Calculated properties

Compound	System	Method	Remark	Result
bare ruthenium(0001)	reaction Ru(dmpd)2 → C14H21Ru* + H* (by C-H scission; Ru(dmpd)2 = bis(2,4-dimethylpentadienyl)ruthenium) at a full inhibitor layer of butanethiol (bound by BuSH → C4H9S* + ½ H2; 5.7 per nm²), slab cell with a surface area of 1.57 nm²	rev-vdW-DF2//r2SCAN+rVV10	not checked against measurements; a surface atom is drawn up, over an unknown barrier; from a constrained structure, not a true saddle	energy of the transition state with respect to the separated reactants 6.08 eV; activation barrier from the adsorbed state 6.56 eV; change in transition-state energy due to the inhibitor (inhibited − uninhibited, most favorable site on each) 9.04 eV
SiO₂ in the amorphous state	reaction Si-O + H2O → Si-OH + H-O of one molecule with one Si-O bond, a single typical 1.63 Å bond between the attacked Si (bound to 4 O) and the leaving O (bound to 2 Si, bond angle 142°)	rev-vdW-DF2 on r2SCAN+rVV10 geometries	barely checked against measurements; a learned potential made the glass; probably about 0.2 eV too low, to judge by coupled cluster on molecules	ΔE‡ (relative to the separated gas molecule and glass) 1.26 eV; activation barrier ΔE‡ referenced to the molecule's most stable precursor state at the bond 1.62 eV
clean (100) surface of TiN	reaction Ru(dmbd)(CO)3 → Ru(dmbd)(CO)2* + CO* (Ru(dmbd)(CO)3 = tricarbonyl(2,3-dimethylbutadiene)ruthenium) at a full inhibitor layer of aniline (bound by aniline → C6H6N* + ½ H2; 4.5 per nm²), less one molecule per cell,, slab cell with a surface area of 1.78 nm²	r2SCAN+rVV10	not checked against measurements	energy of the transition state with respect to the separated reactants 0.64 eV; activation barrier from the adsorbed state 1.19 eV; change in transition-state energy due to the inhibitor (inhibited − uninhibited, most favorable site on each) 1.63 eV; ΔE, separated reactants → adsorbed products 0.56 eV
β-Si3N4(0001) with 6.0 OH and 6.0 NH per nm²	reaction O-[C4H12NSi]* + Hf(NMe2)4 → O-Hf(NMe2)3* + [C4H12NSi]NMe2 (Hf(NMe2)4 = tetrakis(dimethylamido)hafnium) at a full inhibitor layer of bis(dimethylamino)dimethylsilane (bound by SiMe2(NMe2)2 + H* → SiC4H12N* + C2H7N; 2.0 per nm²), less one molecule per cell,, 1.50 nm² cell	r2SCAN+rVV10	not checked against measurements; a structure isn't fully relaxed; from a constrained structure, not a true saddle; the slab has a lower form; the true top may be higher	energy of the transition state with respect to the separated reactants 0.72 eV; activation barrier from the adsorbed state 1.88 eV
amorphous Al₂O₃ with 7.2 OH/nm²	reaction [C4H12NSi]* + Ru(tmm)(CO)3 → [C4H12NSi]Ru(tmm)(CO)2* + CO (Ru(tmm)(CO)3 = tricarbonyl(trimethylenemethane)ruthenium) at a full inhibitor layer of bis(dimethylamino)dimethylsilane (bound by SiMe2(NMe2)2 + H* → SiC4H12N* + C2H7N; 1.8 per nm²), less one molecule per cell,, slab cell with a surface area of 1.11 nm²	rev-vdW-DF2//r2SCAN+rVV10	not checked against measurements; an unconfirmed saddle; one patch of a glass that a learned potential made; the slab has a lower form	energy of the transition state with respect to the separated reactants 1.38 eV; activation barrier from the adsorbed state 2.06 eV
bare tungsten(110)	reaction MoOCl4 → MoOCl3* + Cl* at a full inhibitor layer of butylphosphonic acid (bound by BuPO3H2 → PC4H10O3* + ½ H2; 5.4 per nm²), less one molecule per cell,, slab cell with a surface area of 1.48 nm²	r2SCAN+rVV10	not checked against measurements; the inhibitors move aside, over an unknown barrier; the reference layer relaxed to a lower form	energy of the transition state with respect to the separated reactants -2.23 eV
amorphous HfO₂ with 6.7 OH/nm²	reaction [C5H7O2]* + MoCl5 → Cl* + [C5H7O2]MoCl4* at a full inhibitor layer of acetylacetone (enol) (bound by Hacac + OH* → C5H7O2* + H2O; 3.3 per nm²), less one molecule per cell,, slab cell with a surface area of 1.19 nm²	r2SCAN+rVV10	not checked against measurements; its electronic state is in doubt; one patch of a glass that a learned potential made	energy of the transition state with respect to the separated reactants 0.19 eV; activation barrier from the adsorbed state 1.01 eV